Calculated properties

## amorphous InGaZnO4 of low density (5.24 g/cm³), Zn atom (bonded to 5 O; 2.51 Å from the defect) at interstitial H (charge -1; as a hydroxyl; nearest metals Zn at 2.5 Å, Ga at 2.5 Å, In at 2.6 Å, In at 2.7 Å and Zn at 3.0 Å)
r2SCAN results
remark: not checked against measurements; a learned potential made the glass; metals trap two of the electrons, and in HSE06 such forms are almost never as stable as charge +1; includes a lasting rearrangement of the glass; without the cell's charged background, about 0.2 eV higher per unit of positive charge; with the core hole its sign may differ
Zn 1s binding energy shift in the initial-state approximation, relative to the Zn mean in the pristine film: -0.39 eV
defect-induced initial-state shift in the Zn 1s binding energy of the same atom: -0.19 eV